Calculated properties

r2SCAN gives Zr2GeTe (space group P63/mmc) (remark: metallic, and in good metals electrons carry most of the heat) a mean sound velocity (Debye average) of 3.14 km/s, a maximum speed of sound in any direction of 5.53 km/s, a minimum sound velocity over all directions of 2.41 km/s, a polycrystalline acoustic impedance of 35.5 MRayl and a Cahill–Watson–Pohl κL,min at T = 300 K of 0.69 W/mK.

r2SCAN gives AgBi₅S₈ (space group C2/m) a mean sound velocity (Debye average) of 1.82 km/s, a maximum speed of sound in any direction of 3.80 km/s, a minimum sound velocity over all directions of 1.20 km/s, a polycrystalline acoustic impedance of 20.7 MRayl and a Cahill–Watson–Pohl κL,min at T = 300 K of 0.41 W/mK.

r2SCAN gives Ca₃Zn₂Ge₃ (space group Cmcm) (remark: metallic, and in good metals electrons carry most of the heat) a mean sound velocity (Debye average) of 3.35 km/s, a maximum speed of sound in any direction of 5.34 km/s, a minimum sound velocity over all directions of 2.57 km/s, a polycrystalline acoustic impedance of 22.7 MRayl and a Cahill–Watson–Pohl κL,min at T = 300 K of 0.74 W/mK.

r2SCAN gives Ag₂InAlSe₄ (space group I4̄) a mean sound velocity (Debye average) of 1.90 km/s, a maximum speed of sound in any direction of 3.95 km/s, a minimum sound velocity over all directions of 1.31 km/s, a polycrystalline acoustic impedance of 19.9 MRayl and a Cahill–Watson–Pohl κL,min at T = 300 K of 0.43 W/mK.

r2SCAN gives Ca₂RuH₆ (space group Fm3̄m) a mean sound velocity (Debye average) of 4.04 km/s, a maximum speed of sound in any direction of 6.27 km/s, a minimum sound velocity over all directions of 3.46 km/s, a polycrystalline acoustic impedance of 20.1 MRayl and a Cahill–Watson–Pohl κL,min at T = 300 K of 1.30 W/mK.

r²SCAN+U gives Ca₄MnO₅ (space group I4/m) a mean sound velocity (Debye average) of 5.10 km/s, a maximum speed of sound in any direction of 7.91 km/s, a minimum sound velocity over all directions of 4.47 km/s, a polycrystalline acoustic impedance of 29.1 MRayl and a Cahill–Watson–Pohl κL,min at T = 300 K of 1.31 W/mK.